[r2SCAN+rVV10] Pbcn HfO2 (111) slab in vacuum (5 cation layers), indexed on a 4.9 × 5.7 × 5.2 Å cell, with 4 H2O taken up on each face per 48 Å² cell (remark: not checked against measurements; some molecules are loosely bound and turn easily; sensitive to the arrangement of H): mean cation–anion bond length in cation layer 1 (numbered from the higher-vacuum-level side) = 2.078 Å, mean cation–anion bond length in cation layer 2 (numbered from the higher-vacuum-level side) = 2.081 Å, mean cation–anion bond length in cation layer 3 (numbered from the higher-vacuum-level side) = 2.081 Å, mean cation–anion bond length in cation layer 4 (numbered from the higher-vacuum-level side) = 2.080 Å, mean cation–anion bond length in cation layer 5 (numbered from the higher-vacuum-level side) = 2.080 Å
[r2SCAN+rVV10] t-ZrO2 (112) slab in vacuum (P42/nmc, 8 cation layers), indexed on a 3.6 × 3.6 × 5.2 Å cell, with 3 NH3 taken up on each face per 37 Å² cell (remark: not checked against measurements; it may have no barrier to the lower form; only metastable): mean bond length in cation plane 1 from each surface, averaged over both sides = 2.140 Å, mean bond length in cation plane 2 from each surface, averaged over both sides = 2.154 Å, mean bond length in cation plane 3 from each surface, averaged over both sides = 2.165 Å, mean bond length in cation plane 4 from each surface, averaged over both sides = 2.153 Å
[r2SCAN+rVV10] slab model of the monoclinic Hf0.5Zr0.5O2 (010) surface (P21/c, free-standing, 6 cation layers), Hf and Zr in alternate planes, at +3% biaxial strain, bare (remark: not checked against measurements): mean cation–anion bond length in cation layer 1 (numbered from the higher-vacuum-level side) = 2.108 Å, mean cation–anion bond length in cation layer 2 (numbered from the higher-vacuum-level side) = 2.151 Å, mean cation–anion bond length in cation layer 3 (numbered from the higher-vacuum-level side) = 2.147 Å, mean cation–anion bond length in cation layer 4 (numbered from the higher-vacuum-level side) = 2.144 Å, mean cation–anion bond length in cation layer 5 (numbered from the higher-vacuum-level side) = 2.153 Å, mean cation–anion bond length in cation layer 6 (numbered from the higher-vacuum-level side) = 2.112 Å